Calculated properties

Q: What does rev-vdW-DF2 give for Al6N5P (space group Cm)?
A: The calculated electronic band gap is 0.70 eV.

Q: What does PBE+D3(BJ) give for ordered GaSe0.75S0.25 (space group P3m1)?
A: The atomic volume is 24.0 Å³/atom.